DFT results

BeAg2SiSe4 (space group I-4) / GW (G0W0 from r2SCAN) / theoretical bandgap 2.53 eV
Ga7AlN5P3 (space group P3m1), substitutional oxygen on the nitrogen site (site 5 of 5), 1/15 substitution / SevenNet-l3i5 (machine-learned potential) / substitution energy -1.71 eV